| Formula | Symmetry | Case | Method | Remark | Result |
|---|---|---|---|---|---|
| gaseous ReH3 | - | name: rhenium trihydride | binary-encounter-Bethe (BEB) theory on G0W0 levels//ωB97X-D3(BJ) | not checked against measurements; a ground state's spin is unsure | peak total electron-impact ionization cross section 7.65 Å²; electron energy at the peak of the ionization cross section 63 eV |
| aluminium nitride (AlN) | - | substitutional Si impurity at the Al site neighboring an Al vacancy, charge +1, C1 symmetry, local vibrational mode: the only one, mainly a stretch of N-Si | PBEsol at r2SCAN's lattice | the ground state's spin is unsure; may lie within the host's longitudinal optical band | harmonic wavenumber 871 cm-1 |
| the aqueous oxidation of the Si-H bond of SiH(SiH3)2-H (a cluster model of silicon) by H2O2 | - | 3 further explicit waters, etchant at 1 mol/L, an alternative to the lowest path found, one-step oxidation | ωB97M-V/SMD//B3LYP-D4 | this method missed its lab check | Gibbs energy barrier at 25 °C (largest rise from the reactants or any minimum reached first) 158.9 kJ/mol |
| interstitial N near the a-Al<sub>2</sub>O<sub>3</sub>/a-InGa<sub>3</sub>Zn<sub>2</sub>O<sub>8</sub> interface | - | 0.7 Å into the amorphous InGa3Zn2O8 from interface 2, bonded to 1 In + 2 O at charge +3, bonded to 1 Ga + 1 O + 2 Zn at charge -1 | HSE06 | one site in one model | net spin moment (charge state -1) 0.00 μB; length of the N atom's shortest bond, to O (charge state -1) 1.496 Å; intrinsic atomic orbital (IAO) charge of the N atom (charge state -1) -0.89 e |
| hexagonal lanthanum sesquioxide | - | substitutional Si impurity at the La site neighboring a substitutional Sr impurity at the La site, charge -2, C1 symmetry, local vibrational mode: the highest of 2, mainly a stretch of O-Si | PBEsol at r2SCAN's lattice | its lab check passed, but had no case like this; the structure may be metastable in r2SCAN | harmonic wavenumber 668 cm-1 |
| fluorinated monoclinic HfO2(-111), with 18.3 F per nm² | - | surface F atom (bonded to Hf; 0.5 Å below the adsorbate-free surface's top heavy atom) beside intact adsorbed BF3, coverage 0.76 per nm² | PBEsol ΔSCF on r2SCAN+rVV10 geometries | its lab check passed, but had no case like this; the surface is metastable, as it has a lower form; a bond of the surface opens | core-level F 1s binding energy (from the vacuum level of the adsorbate-free surface, calibrated to one measured line) 691.06 eV |
| gas-phase reaction Sb(N(CH<sub>3</sub>)<sub>2</sub>)3 + O → Sb(CH<sub>3</sub>NCH<sub>2</sub>)(N(CH<sub>3</sub>)<sub>2</sub>)2 + OH | - | - | transition-state theory with Eckart tunneling on PBE0-D3(BJ)//ωB97X-D3(BJ) | in ωB97M-V at 300 °C it's limited by collisions, so only an upper bound; overstated, as the saddle lies below the reactants; the pair may be trapped as a complex | log10 of the rate constant in cm³ molecule⁻¹ s⁻¹ (100 °C, high-pressure limit) -9.2; log10 of the rate constant in cm³ molecule⁻¹ s⁻¹ (200 °C, high-pressure limit) -9.2; log10 of the rate constant in cm³ molecule⁻¹ s⁻¹ (300 °C, high-pressure limit) -9.2; log10 of the rate constant in cm³ molecule⁻¹ s⁻¹ (400 °C, high-pressure limit) -9.1 |
| Rh(CH2CHCHCH2)Cp adsorbed on Rh(211) precovered with 7.9 NH per nm² | - | periodic surface cell of 1.78 square nanometres | optB88-vdW//rev-vdW-DF2 | the same calculation in rev-vdW-DF2 missed its lab check on clean surfaces; it binds differently on the clean surface | change in adsorption energy from the clean surface (positive if weaker) 2.64 eV |
| germanium (Ge) | - | interstitial vanadium, at the measured lattice, charge +2, spin 3/2, about Td symmetry, nucleus: Ge with 4 Ge at 2.44 Å, 5.02 Å from the atom with the most spin, mean of 4 alike | r2SCAN on HSE06 geometries | - | net spin on the atom (in its Voronoi cell) 0.013 electrons |
| Si<sub>0.75</sub>Ge<sub>0.25</sub>(001)/SiO<sub>2</sub> interface with Si<sub>0.75</sub>Ge<sub>0.25</sub> pseudomorphically strained to Si | - | Si dangling bond (backed by two Si and one Ge, a model of the Pb1 centre) near the interface, 1.0 Å into the Si0.75Ge0.25 from interface 1, total charge 0, reaction: Si-F + H2O → Si-OH + HF | r2SCAN | one path at one site in one model; not checked against measurements | reaction energy (final less initial state) 0.39 eV |
| amorphous Ga-Zn oxide (Ga:Zn = 1:2) | - | Ga atom (neighbours O at 1.84, 1.87 and 1.92 Å; H at 1.54 Å; nearest metal Ga at 3.06 Å; 1.54 Å from the defect) at an O vacancy holding two H (charge 0; as two H on metals; the missing O was bonded to 1 Ga and 3 Zn; nearest metals Zn at 2.0 Å, Ga at 2.2 Å, Zn at 2.3 Å, Zn at 2.3 Å and Ga at 3.3 Å) | LAK on r2SCAN geometries | such values missed their lab check; a learned potential made the glass | quadrupole coupling C_Q of ⁷¹Ga -20.6 MHz; field-gradient asymmetry η 0.69 |
| H at an interstitial site in amorphous In-Nb oxide (In:Nb = 5:1 at. ratio) | - | averaged across sites, E<sub>F</sub> at the CBM, relative to half the H<sub>2</sub> energy | r2SCAN | a learned potential made the glass; not checked against measurements; single trapped electrons weren't searched, and may be lower in hybrids | formation energy (charge +1) -0.79 eV; formation energy (charge -1, counting only the hydride at -1) 1.10 eV |
| gaseous MoPhCl5 | - | name: pentachloro(phenyl)molybdenum | G0W0@ωB97X-D3(BJ)//ωB97X-D3(BJ) | not checked against measurements | binding energy of occupied level 19 (counted from the highest, with levels of like energy grouped) 20.0 eV; binding energy of occupied level 20 (counted from the highest, with levels of like energy grouped) 23.9 eV; binding energy of occupied level 21 (counted from the highest, with levels of like energy grouped) 24.6 eV; binding energy of occupied level 22 (counted from the highest, with levels of like energy grouped) 24.9 eV; binding energy of occupied level 23 (counted from the highest, with levels of like energy grouped) 25.4 eV; binding energy of occupied level 24 (counted from the highest, with levels of like energy grouped) 26.8 eV |
| a-InGaZnO (In:Ga:Zn = 1:2:1) | - | metal atom (of those within 4 Å) whose 1s level changes most at interstitial H (charge +1) | HSE06 on r2SCAN geometries | such values missed their lab check; a learned potential made the glass; some sites include a lasting rearrangement of the glass | size of the quadrupole coupling C_Q of ⁶⁷Zn (mean over 13 sites where that is Zn) 27.6 MHz; size of the quadrupole coupling C_Q of ⁶⁷Zn (lowest of 13 sites where that is Zn) 19.1 MHz; size of the quadrupole coupling C_Q of ⁶⁷Zn (highest of 13 sites where that is Zn) 54.6 MHz; scatter (1σ) of the size of the quadrupole coupling C_Q of ⁶⁷Zn (over 13 sites where that is Zn) 10.0 MHz; size of the quadrupole coupling C_Q of ⁷¹Ga (mean over 9 sites where that is Ga) 18.8 MHz; size of the quadrupole coupling C_Q of ⁷¹Ga (lowest of 9 sites where that is Ga) 12.2 MHz |
| HCl-mediated oxidation of the Ge-H linkage of cluster GeH(SiH<sub>3</sub>)<sub>2</sub>-H (SiGe model) by H<sub>2</sub>O<sub>2</sub> in H2O | - | 3 extra waters included explicitly, relative to the preassociated etchant at 1 M, single-step oxidation path | LC-ωPBE-D3(BJ)/SMD//B3LYP-D4 | this method missed its lab check | Gibbs energy of the reactant complex relative to the separated reactants (25 °C) 25.7 kJ/mol; Gibbs energy of the transition state relative to the separated reactants (Ge-O forms, H-O forms, Ge-H breaks and O-O breaks, 25 °C) 149.6 kJ/mol; Gibbs energy of the product complex relative to the separated reactants (25 °C) -365.8 kJ/mol |
| indium aluminum arsenide InAl<sub>3</sub>As<sub>4</sub> | P-43m, No. 215 | substitutional Pd impurity at the Al site, atomically ordered alloy | HSE06 | - | highest stable charge 1 e; lowest stable charge -2 e |
| gaseous Nb(CF3)Cl4 | - | name: tetrachloro(trifluoromethyl)niobium | B2GP-PLYP-D3(BJ)//ωB97X-D3(BJ) | not checked against measurements | vertical ionization energy 10.77 eV; adiabatic ionization energy 9.01 eV; vertical electron affinity 2.61 eV; adiabatic electron affinity 3.16 eV; anion vertical detachment energy 3.58 eV |
| TiN(001)/a-SiO<sub>2</sub>/TiN(001) stack with 1.7 extra O atoms per nm² | - | added O atom (bonded to 1 Si at 1.58 Å and 1 Ti at 1.84 Å with an angle of 134°; 1.8 Å into the amorphous SiO2 from the electrode's outer plane) at interstitial O (1.8 Å into the amorphous SiO2 from the electrode's outer plane) in a stack | r2SCAN ΔSCF | atoms' shifts narrowly missed their lab check; one small model of the interface; the shift's zero is unsure by a few tenths of an eV | core-level O 1s binding-energy shift (relative to the mean line 3 to 5.5 Å from the metal in the amorphous SiO2 without the defect) -2.18 eV |
| hafnium zirconate (HfZrO<sub>4</sub>) | Pc, No. 7 | substitutional Al impurity at the Zr site neighboring a substitutional F impurity at the O site, polar orthorhombic phase, Hf and Zr in alternate (001) planes, charge +1, spin 1/2, on the O site with 2 Hf and 1 Zr at a mean 2.11 Å, about C1 symmetry, nucleus: Zr with 7 O at 2.08 to 2.26 Å, 3.6 Å from the atom with the most spin | r2SCAN on HSE06 geometries | a lower, rearranged state exists; the isotropic part lacks core polarization; in a test radical the isotropic part was over 25% off the all-electron value | axial ⁹¹Zr hyperfine coupling b (A∥ = a + 2b) -0.32 MHz |
| intermediate of the gas-phase reaction Hf(CH3O)(MeCp)2(CH3) + HOSiH2OSiH2OH → Hf(OSiH2OSiH2OH)(CH3O)(MeCp)(CH3) + MeCpH | - | singlet, whose only reacting bonds are the old H-O and the new H-C; path: direct proton transfer from the second OH; second reactant: a molecular model of a pair of neighbouring silanols; surface modeled: silica; MeCpH: 1-methylcyclopentadiene | PBE0-D3(BJ)//ωB97X-D3(BJ) | not checked against measurements | enthalpy at 298 K relative to the separated reactants -64.1 kJ/mol |
| elemental silicon (Si) | - | substitutional Al neighboring substitutional Al, M<sub>tot</sub> = 0 μ_B at q = 0, M<sub>tot</sub> = 1 μ_B at q = -1 | HSE06 | from an extrapolated curve; such barriers missed their lab check, and real ones can be far lower | classical capture barrier from the configuration-coordinate curves (electron capture at charge 0) 0.07 eV; classical capture barrier from the configuration-coordinate curves (hole capture at charge -1) 0.17 eV |
| amorphous Ga-Zn oxide (Ga:Zn = 1:5) | - | Zn atom (neighbours O at 1.94, 1.95 and 1.98 Å; H at 1.64 Å; nearest metal Zn at 2.59 Å; 1.64 Å from the defect) at interstitial H (charge -1; as H on metal; nearest metals Zn at 1.6 Å, Zn at 1.7 Å, Zn at 2.4 Å, Zn at 2.4 Å and Zn at 3.0 Å) | HSE06 ΔSCF on r2SCAN geometries | not checked against measurements; a learned potential made the glass; usually not the lowest form at this charge; without the cell's charged background, about 0.2 eV higher per unit of positive charge | core-level Zn 2p binding-energy shift (relative to its element's mean in the defect-free film) 0.15 eV |
| moly disilicide (MoSi<sub>2</sub>) | I4/mmm, No. 139 | F bound to the Mo vacancy, F at a site neighboring 1 Si | r2SCAN | - | shortest F-Si distance 1.68 Å; distance of F from the nearest ideal Mo site (a vacated one) 1.19 Å |
| elementary step SiCl<sub>4</sub>* → SiCl<sub>3</sub>* + Cl* on the Si-precovered (7.6 per nm²) Si-terminated IrSi(011) surface, axes b < a < c | - | periodic surface cell of 1.57 square nanometres | optB88-vdW//rev-vdW-DF2 | the same calculation in rev-vdW-DF2 missed its lab check on clean surfaces' barriers; the saddle is mainly another motion than the bond's breaking; it binds differently on the clean surface | energy of the transition state less that on the clean surface, both relative to the gas -0.42 eV |